Computed values

crystal	symmetry	functional	CBM effective mass [m₀]
C14H6Br2S4	P21/c	r2SCAN+rVV10	4.50
NaTlSe (sodium thallium selenide)	Pnma	r2SCAN+rVV10	0.43
Na₂TbTmSe₄ (sodium terbium thulium selenide)	P2/m	r2SCAN+rVV10	0.52
CsKZn₂Cl₆ (cesium potassium zinc chloride)	C2/c	r2SCAN+rVV10	0.50
Sr3P3N7	P2/c	r2SCAN meta-GGA	1.90
NaLiZnS2	P3m1	r2SCAN meta-GGA	0.25
Rb₂WOCl₅	I4mm	r2SCAN+U+rVV10	4.00
MnWO₄ (manganese tungsten oxide)	P2₁/c	r2SCAN+U	0.59